Calculated properties

ZnNi$_{8}$La$_{3}$ (No. 160) / DFT-r2SCAN / DOS at the Fermi level: 0.52 per eV per atom